Computed values

Q: What does r2SCAN meta-GGA give for rhombohedral Mg3CaBa2F12 (R-3m)?
A: The average QTAIM charge of Ba is 1.74 e, the average QTAIM charge of Ca is 1.73 e, the average QTAIM charge of Mg is 1.79 e and the average QTAIM charge of F is -0.88 e.

Task: estimate the r2SCAN meta-GGA result for La7Ta3W4O30 (P-1).
Answer: bulk modulus B 127 GPa

Task: estimate the r2SCAN+rVV10 result for monoclinic UBiSe4 (C2/m).
Answer: electron effective mass m* 4.80 m0

Q: What does r2SCAN meta-GGA give for Cs2K3OsO6 (C2/m)?
A: The energy above the ground-state hull is 29 meV/atom, the atomization energy per atom is 3.91 eV atom⁻¹, the crystal density is 4.77 g/cm^3 and the energy of formation including the spin-orbit interaction is -1.490 eV atom⁻¹.

Task: estimate the r2SCAN meta-GGA result for Pd2ZrGa (Fm-3m).
Answer: Pd–Ga nearest-neighbor distance 2.78 Å and Pd–Zr nearest-neighbor distance 2.78 Å

Task: estimate the r2SCAN+rVV10 result for orthorhombic CuAgCs2Cl4 (Fddd).
Answer: magnitude of e²qQ/h at the Cl site 12.9 MHz and highest nuclear quadrupole resonance frequency of chlorine 7.38 MHz

Q: What does r2SCAN meta-GGA give for orthorhombic AgHf3C (Cmcm)?
A: The Hf 5d PDOS at EF (states/eV/Hf atom) is 0.69, the Ag 4d PDOS at EF (states/eV/Ag atom) is 0.077 and the C 2p PDOS at EF (states/eV/C atom) is 0.065.

Task: estimate the r2SCAN+U result for CuSc2(P2O7)2 (P21/c).
Answer: copper electric field gradient (Vzz) -11.6 ×10²¹ V/m², asymmetry parameter of the electric field gradient at Cu 0.06, magnitude of e²qQ/h at the Cu site 61.5 MHz, highest nuclear quadrupole resonance frequency of copper 30.8 MHz, scandium electric field gradient (Vzz) -2.12 ×10²¹ V/m² and asymmetry parameter of the electric field gradient at Sc 0.47